Calculated properties

Task: estimate the RPBE ΔSCF on r2SCAN+rVV10 geometries result for a surface Ru atom (bonded to 9 Ru, and to C of the adsorbate; 1.1 Å below the adsorbate-free surface's top heavy atom) beside reacted GaEt3 (split into C4H10Ga (on Ru) and C2H5 (on Ru)) on (2×2)-O_hcp/Ru(0001) at θ_O = 0.25 (surface coverage 0.99 nm⁻²) (remark: its lab check passed, but had no case like this; other products may be lower).
Answer: Fermi-referenced Ru 3d5/2 XPS binding energy calibrated to a single measured peak 279.60 eV and binding energy offset of the ruthenium 3d5/2 photoemission peak from the substrate's own peak -0.40 eV

Q: What does RPBE ΔSCF on r2SCAN+rVV10 geometries give for a surface Ru atom (bonded to 6 Al and 4 Ru, and to F of the adsorbate; level with the adsorbate-free surface's top heavy atom; one of 2 alike) beside reacted F2 (split into 2 × F (on Al and Ru)) on bare RuAl(110) (coverage 1.00 per nm²) (remark: its lab check passed, but had no case like this; its calibration, in a metal, may not carry over; other products may be lower)?
A: The Fermi-referenced Ru 3d5/2 XPS binding energy calibrated to a single measured peak is 278.57 eV.